First-principles data

[GGA-PBEsol] LaCd3 (Fm-3m): density = 8.220 g/cm³, mean distance to the nearest neighbour = 3.149 Å, lattice constant a = 7.273 Å, mean distance from La to its 8 nearest neighbours = 3.149 Å
[r²SCAN] Ta5Nb5Mn2 (Pmmm), 1 + 1 superlattice: density = 12.20 g/cm³, mean distance to the nearest neighbour = 2.716 Å, lattice constant a = 3.217 Å, lattice constant b = 4.616 Å, lattice constant c = 13.55 Å, mean distance from Nb to its 14 nearest neighbours = 2.986 Å